Computed values

formula & space group & functional & magnetic moment per atom [μB per atom] \\
\hline
TiZnAl₂ & P4/mmm & r2SCAN & 0.0 \\
Y₂Mg₁₀CuSi & P4/nmm & r2SCAN & 0.0 \\
Ca₁₅OsO₁₆ & P4/mmm & r2SCAN & 0.0 \\
HgCrO₄ & Pnma & r2SCAN & 0.0 \\
Ti13Ir4Pd15N6 & Pm-3m & PBEsol & 0.0 \\
Ir4Zn & I4/m & r2SCAN & 0.0 \\
Sr₃N₈ & P4/mmm & r2SCAN+rVV10 & 0.0 \\
SnAs₂ & Pa-3 & r2SCAN+rVV10 & 0.0 \\